{"compound": "tetragonal ordered In0.5Ga0.5S", "space_group": "P4/mmm", "method": "DFT (PBEsol)", "average volume per atom [Å³ per atom]": 20.2}